First-principles data

Calculations on a Hf atom (bonded to 6 O at 1.97 to 2.17 Å; 4.0 Å from the defect's centre; 3.3 Å into the amorphous Hf0.5Zr0.5O2 from the interface) at interstitial H (charge -1; 3.0 Å into the amorphous Hf0.5Zr0.5O2 from the interface) in a stack of amorphous Hf0.5Zr0.5O2 on amorphous SiO2 with HSE06 ΔSCF (remark: atoms' shifts narrowly missed their lab check; one small model of the interface; the frozen core made Hf's shifts 21% too large in test molecules) yield a Hf 4f XPS peak shift toward higher binding energy from the average position inside the amorphous Hf0.5Zr0.5O2 before the defect is introduced of -0.37 eV. Calculations on the V_O-La_Hf associate in m-hafnia (charge -1, on the O site with 3 Hf at 2.04 to 2.14 Å, atom: Hf with 6 O at 2.08 to 2.34 Å, 2.0 Å from the defect) with r2SCAN ΔSCF (remark: such values missed their lab check, which had only other elements; the frozen core may make Hf's shifts 10 to 20% too large) yield a binding-energy shift of the Hf 4f photoemission peak from its position in the defect-free material of -0.86 eV, a Hf 4f BE shift due to initial-state effects, relative to the perfect lattice of -0.38 eV and a screening contribution to the Hf 4f binding-energy shift with respect to the pristine crystal of -0.48 eV. With HSE06 ΔSCF on r2SCAN geometries, we obtain for the V_O-B_Si associate in hafnium orthosilicate (I4_1/amd) (charge +1, atom: Hf with 7 O at 1.99 to 2.26 Å, 2.3 Å from the defect) (remark: such values missed their lab check, which had only other elements; the frozen core may make Hf's shifts 10 to 20% too large) a binding-energy shift of the Hf 4f photoemission peak from its position in the defect-free material of 0.63 eV.